Calculated properties

| Crystal | Symmetry | System | Theory | Remark | Work function [eV] |
|---|---|---|---|---|---|
| Mg$_{2}$Au$_{3}$Ag$_{3}$(100) slab | Immm, no. 71 | 9.6 Å slab | r2SCAN+D4 | doubtful | 4.3 |
| Au$_{6}$InSn$_{3}$(110) slab | Cmc2$_{1}$, no. 36 | 13.9 Å slab | HSE | - | 4.5 |
| EuGa(001) slab | C2/m, no. 12 | 5.2 Å slab | HISS | - | 2.5 |
| Hf$_{2}$SnSe$_{5}$Te | Cm, no. 8 | two-dimensional (2D) nanosheet, 1 layer thick | rVV10 | doubtful | 5.6 |
| Pd$_{4}$Te(001) slab | P-42$_{1}$c, no. 114 | 14.4 Å slab | vdW-DF2 | - | 5.1 |
| Ta$_{2}$WCu(110) slab | P4/mmm, no. 123 | 6.9 Å slab | GGA-PBEsol | - | 4.8 |
| Zr$_{2}$VN$_{2}$(110) slab | C2/m, no. 12 | 12.3 Å slab | GGA-PBEsol | - | 2.9 |
| Mo$_{3}$GeSi$_{5}$(010) slab | Imm2, no. 44 | 14.4 Å slab | r²SCAN | - | 4.7 |
| Cu$_{2}$Sb$_{2}$Se$_{5}$ | C2/m, no. 12 | two-dimensional (2D) nanosheet, thickness of 2 layers | HSE06+D3(BJ) | - | 5.8 |
| Fe$_{2}$Pd$_{5}$(001) slab | C2/c, no. 15 | 3.5 Å slab | HISS | - | 4.3 |
| CaRhBi$_{2}$(101) slab | P4/nmm, no. 129 | 8.2 Å slab | HSE | - | 4.1 |
| CaYCu2Ga4 | Amm2 | (110) surface, 8.9 Å film | HSEsol | - | 3.3 |
| Ti$_{2}$Se$_{3}$(10-11) slab | R-3c, no. 167 | 10.3 Å slab | LDA | - | 5.2 |
| NpSeO$_{5}$ | - | substitutional nitrogen on the oxygen site (site 3 of 3) in a sheet, N doping level: 5% | GGA-PBEsol | doubtful | 5.8 |
| Ru$_{2}$CoAl$_{3}$(101) slab | P4/mmm, no. 123 | 13.9 Å slab | HISS | doubtful: the cells may be in different spin or electronic states, so their differences needn't come from the stated change | 4.1 |
| Fe$_{3}$Ir$_{8}$ | - | (100)-oriented film, ≈8-Å-thick layer, film plane {510} in the underlying cubic frame, outermost Ir exchanged for Rh | r²SCAN | doubtful | 4.9 |
| Mg$_{6}$Pt$_{5}$Ag | - | (001)-oriented film, thickness ≈ 14 Å, indexed as {101} in the underlying tetragonal cell | HSE | - | 4.2 |
| L21 TiPd$_{2}$Al(110) slab | - | 6.6 Å slab | SOGGA | - | 4.2 |
| Rh$_{2}$Co$_{3}$(10-11) slab | R-3m, no. 166 | 8.9 Å slab | r²SCAN | - | 4.5 |
| C14 TiCr$_{2}$(10-10) slab | - | 12.5 Å slab | r²SCAN | - | 4.0 |
| AuZn$_{2}$Ga(110) slab | P4/mmm, no. 123 | 7.4 Å slab | LDA | doubtful | 4.7 |
| LaPd$_{4}$Sn$_{6}$(001) slab | I-42m, no. 121 | 10.0 Å slab | HSE | - | 4.5 |
| IrCo$_{3}$Ni(11-20) slab | R3m, no. 160 | 6.4 Å slab | BEEF-vdW | - | 4.7 |
| CrNi$_{2}$(001) slab | I4/mmm, no. 139 | 21.3 Å slab | LDA | - | 4.3 |